Calculated properties

Calculations on an O atom (neighbours In at 2.15 Å (which has 5 O), In at 2.16 Å (6 O), In at 2.25 Å (4 O), In at 2.34 Å (5 O); 2.33 Å from the defect) at an O vacancy (charge 0; the missing O was bonded to 4 In; nearest metals In at 1.7 Å, In at 2.2 Å, In at 2.3 Å, In at 2.6 Å and In at 3.8 Å) in amorphous In2O3 with r²SCAN with half a core hole (remark: such values missed their lab check; a learned potential made the glass; it may ionize in a larger cell; includes a lasting rearrangement of the glass) yield an oxygen K-edge absorption threshold shift ΔE relative to the same atom in the absence of the defect of -0.67 eV and a change in oxygen K-edge X-ray absorption centroid energy from that of the same atom without the defect of -0.63 eV.